Computed values

We ran GGA-PBEsol on Sc2InGa2N5 (C2/m) and found that its B0 is 205 GPa.
When Sr5Au4Ge (No. 123) is calculated with GGA-PBEsol, the B0 is 44 GPa.
When Ca2MnO4 (No. 55) is calculated with MACE-MPA-0 (machine-learned potential), the B0 is 125 GPa.
When CuAl5 (No. 47) is calculated with GGA-PBEsol, the B0 is 93 GPa.
When RhNi3Al4 (No. 123) is calculated with GGA-PBEsol, the B0 is 182 GPa.
We ran SevenNet-l3i5 (machine-learned potential) on Pd5Sn (No. 155) and found that its B0 is 159 GPa.
We ran PET-MAD-S 1.6 (machine-learned potential) on PdAgSn4 (No. 123) and found that its B0 is 65 GPa.
When NbWMo2 (No. 216) is calculated with MACE-MPA-0 (machine-learned potential), the B0 is 312 GPa.
We ran r²SCAN on La2PTe (Pmmn) and found that its B0 is 65 GPa.
We ran SevenNet-0 (machine-learned potential) on Sc2N (No. 166) and found that its B0 is 153 GPa.
We ran PET-OMat-S (machine-learned potential) on CaAg2Se2 (No. 164) and found that its B0 is 51 GPa.
We ran GGA-PBEsol on Ga3Al2NP4 (No. 8) and found that its B0 is 96 GPa.
When TaNb3Ni2Si4 (No. 8) is calculated with GGA-PBEsol, the B0 is 219 GPa.
We ran GGA-PBEsol on Sc3ZrO (No. 8) and found that its B0 is 90 GPa.
When Ca2Pd3Pt3Al4 (No. 65) is calculated with r²SCAN, the B0 is 131 GPa.
We ran GGA-PBEsol on Sc2Co2GeSi (No. 99) and found that its B0 is 127 GPa.
We ran GGA-PBEsol on Mn2CrCGe (No. 140) (remark: doubtful) and found that its B0 is 227 GPa.
When Pt3In8Ga (No. 221) is calculated with MACE-MPA-0 (machine-learned potential), the B0 is 67 GPa.
We ran GGA-PBEsol on Ti6As2O (No. 12) and found that its B0 is 161 GPa.
We ran HSE on LaCuHf2N4 (No. 63) and found that its B0 is 203 GPa.
We ran PET-OMAD-S (machine-learned potential) on Ti5SeS3 (No. 8) and found that its B0 is 95 GPa.
When Sn4Bi2P (No. 166) is calculated with vdW-DF-cx, the B0 is 47 GPa.
When KScTi2O6 (No. 15) is calculated with MACE-MPA-0 (machine-learned potential), the B0 is 59 GPa.
When Fe3Co6NiPd5 (No. 8) is calculated with EAM (force field), the B0 is 167 GPa.
We ran SevenNet-l3i5+D3(BJ) (machine-learned potential) on Ag2HfCl6 (No. 162) and found that its B0 is 17 GPa.
When Nb2Co3Ag (No. 40) is calculated with GGA-PBEsol, the B0 is 203 GPa.
When Pd3Tl2SeS (No. 160) is calculated with PET-OMAD-S (machine-learned potential), the B0 is 63 GPa.
When V3Ru4Zn (R-3m) is calculated with GGA-PBEsol, the B0 is 266 GPa.
When ZrRuCoAl (No. 44) is calculated with GGA-PBEsol, the B0 is 196 GPa.
We ran MACE-MPA-0 (machine-learned potential) on CuAuAg7 (No. 149) and found that its B0 is 90 GPa.
We ran MACE-MPA-0 (machine-learned potential) on IrCuZnGa (No. 119) and found that its B0 is 163 GPa.
When Ca3LaNi8 (No. 160) is calculated with SevenNet-0 (machine-learned potential), the B0 is 97 GPa.